monoclinic zirconium dioxide, Ca_Zr-F_O complex, charge 0, spin 1/2, on the O site with 3 Zr at a mean 2.09 Å, about C1 symmetry, nucleus: Ca with 1 F at 2.23 Å and 6 O at 2.26 to 2.40 Å, part of the defect, 2.36 Å from the atom with the most spin by HSE06 (remark: this charge is never the stable one; the isotropic part lacks core polarization) → ⁴³Ca principal hyperfine constant A_1 (smallest in magnitude) -8.09 MHz, middle principal ⁴³Ca hyperfine interaction constant by absolute value -8.11 MHz, Ca-43 hyperfine principal value with the largest modulus -15.5 MHz